r²SCAN+rVV10 predicts that AmRbFr2Cl6 (space group Fm-3m) has an average volume of francium atoms by Bader partitioning of 49.5 Å3, an average volume of rubidium atoms by Bader partitioning of 25.2 Å3, an average volume of americium atoms by Bader partitioning of 19.2 Å3 and an average volume of chlorine atoms by Bader partitioning of 38.0 Å3.